Task: estimate the HSE06 result for Ni3PdTi3P4 in Pm (remark: doubtful: it includes the strain energy of another functional's geometry).
Answer: E_form -1.02 eV atom⁻¹

Q: What does r2SCAN give for the neutral In vacancy in Sn2In3PtSr3 in P31m (27-atom cell)?
A: The average outward displacement of the defect's nearest neighbors is 0.065 Å and the maximum host-atom displacement is 0.282 Å.

Q: What does r2SCAN give for RuNi3Sr2Ge4 in C222?
A: The volume is 18.2 Å3/atom.

Task: estimate the HSE06 result for a substitutional Si impurity at the B site in a sheet of BSe (boron monoselenide) (1 in 32).
Answer: calculated widest DOS gap near the Fermi level E_F 3.311 eV, net magnetic moment of the simulation cell (spin only) 1 Bohr magnetons and largest on-site spin moment 0.108 Bohr magnetons

Q: What does PET-OMAD-S (machine-learned potential) give for trigonal potassium hexahydridosilicate?
A: The Voigt–Reuss–Hill shear modulus is 15.07 GPa, the isotropic Young's modulus in the Voigt–Reuss–Hill (VRH) scheme is 35.91 GPa, the C11 is 58.53 GPa, the C12 is 12.70 GPa, the C13 is 7.59 GPa and the C33 is 22.20 GPa.

Q: What does r2SCAN give for Mo5Ti5Ge3Si3 in Cm?
A: The lattice constant a is 9.103 Å, the b-axis lattice constant is 9.089 Å and the cell length c is 7.369 Å.

Q: What does HSE06 give for CuInSnTe2Se2 in P1?
A: The volume is 30.2 Å3/atom.

Task: estimate the HSE06 result for InCoTi2 in C2/m.
Answer: average DOS within approximately ±0.2 eV of the Fermi level 0.578 states/eV per atom

Q: What does PET-OMat-S (machine-learned potential) give for Al2Ga2PSb3 in Pmm2?
A: The volume is 27.6 Å3/atom.

Q: What does vdW-DF give for a neutral Ge-on-Te antisite (3-fold site) in SnGe4Se3Te2 in P1 (30-atom cell, from the pure elements) (remark: doubtful: it relaxed to a cell whose proportions differ from the given one's by over 8%)?
A: The E_f is 1.60 eV.

Task: estimate the vdW-DF-C09 result for a substitutional Rh impurity at the Ir site in IrCa4O6 in R-3c (1 in 4).
Answer: net magnetic moment of the simulation cell (spin only) 3.999 Bohr magnetons and largest on-site spin moment 0.699 Bohr magnetons

Q: What does r2SCAN give for NbTi4HfN6 in P4/mmm?
A: The average DOS within approximately ±0.4 eV of the Fermi level is 0.409 states/eV per atom.

Q: What does N12 give for a neutral Y-on-Ba antisite (site 1 of 2) in YLaBa2Se4 in P2/m (32-atom cell)?
A: The average DOS within approximately ±0.4 eV of the Fermi level is 0.666 states/eV per atom.

Q: What does r2SCAN give for a substitutional Hf impurity at the Ca site in Ga2Pt2CaBa in P-3m1 (1 in 4)?
A: The average DOS within approximately ±0.4 eV of the Fermi level is 0.578 states/eV per atom.

Task: estimate the r2SCAN result for Sc6GeSe2S3 in C2/m.
Answer: average DOS within approximately ±0.4 eV of the Fermi level 0.447 states/eV per atom

Q: What does HSE06 give for Cr3Hf4C2N5 in R3m?
A: The largest on-site spin moment is 2.562 Bohr magnetons.